{"compound": "amorphous-phase InGaZnO₄", "system": "O atom (bonded to 2 In and 1 Zn; 3.01 Å from the defect) at an O vacancy (charge +2; the missing O was bonded to 1 In, 1 Ga and 1 Zn; nearest metals In at 2.1 Å, Ga at 2.3 Å, Zn at 2.4 Å, In at 3.0 Å and In at 3.4 Å)", "method": "LAK on r²SCAN geometries", "remark": "such values missed their lab check; a learned potential made the glass", "¹⁷O C_Q [MHz]": 4.29}